1. rhombohedral Ba2NBr in R-3m, rhombohedral: r2SCAN (remark: without LO-TO splitting) highest phonon wavenumber at q = 0 (without LO–TO splitting) 351 cm⁻¹
2. tetragonal LaLuScCu3 in I4/mmm, tetragonal: HSE06 volume 20.5 A^3/atom
3. V2MoO8 in Cmm2, -2.25% uniaxial strain along [010]: GW (G0W0 from HSE06) calculated Eg (direct) 3.193 eV
4. Y2GeBrCl in C2/m: rVV10 E_f -1.70 eV atom⁻¹
5. In3Li in Pm-3m, on the lattice of In3Ga: r2SCAN (remark: doubtful: two programs disagree under PBEsol) dimensionless electron–phonon coupling λel-ph 0.855
6. orthorhombic InGaTeS2 in Cmc2_1, orthorhombic: rVV10 electron effective mass 0.12 m0
7. orthorhombic Cu5As in Cmmm, orthorhombic: PBEsol (remark: without LO-TO splitting) highest phonon wavenumber at q = 0 (without LO–TO splitting) 227 cm⁻¹
8. orthorhombic Hg3ZnSeTe3 in Pmm2, orthorhombic: r2SCAN+SOC E_f -0.32 eV atom⁻¹
9. hexagonal YAuGe in P6_3mc, hexagonal: MACE-MPA-0 (machine-learned potential) E_f -0.85 eV atom⁻¹
10. Cd3Sn3S4Se2 in P3m1: LDA E_f -0.52 eV atom⁻¹
11. orthorhombic SrLuAuS3 in Cmcm, orthorhombic: r2SCAN+D4 (remark: doubtful: it includes the strain energy of another functional's geometry) E_f -1.80 eV atom⁻¹
12. monoclinic ZnAgGaTe3 in Cm, monoclinic: HSE06 calculated band gap 0.94 eV
13. tetragonal Ta3ZrW2 in P4/mmm, tetragonal, +3% [001] uniaxial strain: PBEsol min. optical phonon freq. at Γ (imag. as negative) 63.37 cm⁻¹
14. orthorhombic Ga3B2P5 in Imm2, orthorhombic: HSE06 maximum zone-centre phonon frequency ω_max of the modelled cell 712.8 cm⁻¹
15. monoclinic ZnCd3SSe2Te in Cm, monoclinic, +3% [010] uniaxial strain, lateral dimensions fixed: HSE06 (remark: without LO-TO splitting) highest phonon wavenumber at q = 0 (without LO–TO splitting) 255 cm⁻¹
16. FrCs4HBr4 in I4/m, +1.5% uniaxial strain along [100]: r2SCAN (remark: without LO-TO splitting) highest phonon wavenumber at q = 0 (without LO–TO splitting) 399 cm⁻¹